First-principles data

According to RPBE//rev-vdW-DF2, the reaction chain-C6* → 2 CCC* on Al/Sc-terminated Al3Sc(111) (chain-C6: a chain of bare carbon atoms) (remark: not checked against measurements) has a ΔE_rxn (species adsorbed separately) of -0.02 eV.
At the PBEsol ΔSCF on r2SCAN+rVV10 geometries level, a surface O atom (bonded to H and Si, and to Hf of the adsorbate; level with the adsorbate-free surface's top heavy atom) beside the adsorbed product of the step O-H* + HfCl4 → O-HfCl3* + HCl on Si(100)-(2×1) with every dimer capped by one OH and one H, the OH groups aligned on one side of the row (θ = 0.85 nm⁻²) (remark: its lab check passed, but had no case like this; the product may have lower forms) shows an O 1s binding energy (referenced to the vacuum level of the adsorbate-free surface, calibrated to one measured line) of 537.22 eV.
At the r2SCAN ΔSCF level, the N_i defect in 4H-SiC (P63mc, no. 186) (4H polytype, charge +1, on the C site with 4 Si at 1.88 to 1.90 Å, atom: Si with 1 N at 1.77 Å and 3 C at 1.83 to 1.89 Å, 1.8 Å from the defect) (remark: such values missed their lab check; the frozen core may make Si's shifts 10 to 20% too large) shows a Si 2p core-level shift relative to the same site in the perfect crystal of 0.91 eV, a Si 2p core-level binding energy shift relative to the average over Si sites in the perfect crystal of 0.89 eV, an initial-state term of ΔEB(Si 2p) (defective minus perfect crystal, same site) of 0.86 eV and a core-hole screening component of the silicon 2p XPS chemical shift vs. the same crystallographic site in the defect-free crystal of 0.05 eV.
At the ωB97M-V//ωB97X-D3(BJ) level, the gas-phase dissociative electron attachment e⁻ + In(O)Me → InMe⁻ + O (remark: not checked against measurements) shows a thermochemical threshold at 0 K of 3.18 eV.
According to r2SCAN ΔSCF, an In atom (with a share of the trapped electrons; neighbours O at 2.08, 2.10 and 2.12 Å; nearest metal In at 2.90 Å; 3.64 Å from the defect) at interstitial H (charge -1; as a hydroxyl; nearest metals Ga at 2.3 Å, In at 2.6 Å, Ga at 2.7 Å, In at 3.0 Å and Ga at 3.5 Å) in amorphous In-Ga oxide (In:Ga = 2:1) (remark: not checked against measurements; a learned potential made the glass; it may ionize in a larger cell; metals trap two of the electrons, and in HSE06 such forms are almost never as stable as charge +1; includes a lasting rearrangement of the glass; without the cell's charged background, about 0.2 eV higher per unit of positive charge) has an In 3d core-level shift (CLS) from the mean In binding energy in the pristine film of -0.97 eV.
At the r2SCAN-D4/SMD//B3LYP-D4 level, HF2⁻-mediated Sn–O bond cleavage in the Sn(OH)3-OSi(OH)3 cluster model of tin silicate in aqueous solution (microsolvated by 3 extra waters, 1 mol/L etchant, metal binds the entering ligand first) (remark: this method missed its lab check; includes the metal's uptake of water; the metal may hold too few waters; forms with a further bridge, which can be much lower, were left out) shows a ΔGRC relative to isolated reactants (T = 25 °C) of -68.0 kJ mol⁻¹, a Gibbs free energy of the first transition state (Sn-F bond formation) relative to the separated reactants at 25 °C of -31.3 kJ mol⁻¹, a G(first intermediate) − G(separated reactants) at 25 °C (intermediate with the bond intact and a new non-water group on the metal) of -95.1 kJ mol⁻¹, a G(TS2) − ΣG(isolated reactants) for the Sn–F bond-forming step at 25 °C of -45.1 kJ mol⁻¹, a ΔG(separated reactants → Int2) at 25 °C, with the bond still intact and a new ligand other than water on the metal of -110.7 kJ mol⁻¹ and a free energy of the third transition state (2 hydrogen transfers) relative to the isolated reactants at 25 °C of -90.9 kJ mol⁻¹.
At the rev-vdW-DF2//r2SCAN+rVV10 level, the reaction HfH* + F* + H2(g) → HfH2* + HF(g) at a top Hf atom (originally bonded to 5 F and 1 O) on a-HfO2 surface, F surface density 6.7 nm⁻² (cell area 1.19 nm²) (remark: not checked against measurements; one patch of a glass that a learned potential made; the surface is metastable, as it has a lower form) shows a ligand-uptake reaction energy of 1.97 eV.
At the r2SCAN+rVV10 level, the band of the bend of OH bonded to two Al (the higher in wavenumber of 2 such; 4 modes per cell) at the reacting site before the step O-H* + Hf(OMe)4 → O-Hf(OMe)3* + MeOH on hydroxyl-covered (0001) face of alpha-Al2O3 with 15.3 bridged OH groups/nm² (simulation cell of 1.4 nm²) (remark: such values missed their lab check in r2SCAN+rVV10) shows a harmonic frequency ω of the band's lowest-frequency mode of 888 cm-1, a position of the band's highest-lying mode in the harmonic approximation of 967 cm-1, a harmonic wavenumber ν̃ probed by a surface-normal electric field of 936 cm-1 and an ω_harm (E ∥ surface) of 941 cm-1.
According to r2SCAN+rVV10 with HSE06 band edges, the Sb_Cd defect in wurtzite CdSe (P63mc, no. 186) (best-case growth conditions for incorporation, μ_Sb = 0 eV and μ_Cd = -0.97 eV with the elemental standard states as zero) (remark: the defect may not keep this charge in a larger cell; an unsure finite-size correction; not checked against measurements) has an E_f(q = +3, EF = E_VBM) of 0.07 eV.
According to scalar-relativistic ωB97M-V, an isolated pair of neutral Ca and Re atoms (lowest electronic state found, relative to the separate atoms) (remark: not checked against measurements; lacks spin-orbit coupling, which matters here) has a potential energy of interaction with the atoms 1 Å apart of 140.6 eV, a potential energy of interaction with the atoms 1.1 Å apart of 89.00 eV, a potential energy of interaction with the atoms 1.2 Å apart of 57.22 eV, a potential energy of interaction with the atoms 1.3 Å apart of 36.55 eV, a potential energy of interaction with the atoms 1.4 Å apart of 23.13 eV and a potential energy of interaction with the atoms 1.5 Å apart of 14.62 eV.
According to DFT-r2SCAN, an interstitial lithium impurity in amorphous hydrogenated silicon-rich nitride (SiN:H, 13% H) (Fermi level at the middle of the band gap) (remark: not checked against measurements; the glass is a bond-switching model) has a stable charge state q of 1 e.
At the harmonic transition-state theory on rev-vdW-DF2 level, dissociation of adsorbed SiI3OC(CH3)(CHC(CH3)(O)) into adsorbed SiI2OC(CH3)(CHC(CH3)(O)) and an adsorbed I atom on the Si-terminated (111) surface of NiSi2 (remark: this method missed its lab check on barriers; a lower, chelated state may have been missed) shows a decadic logarithm of the forward rate coefficient in s⁻¹ at 200 °C of 8.3, a decadic logarithm of the forward rate coefficient in s⁻¹ at 300 °C of 9.2 and a decadic logarithm of the forward rate coefficient in s⁻¹ at 400 °C of 9.8.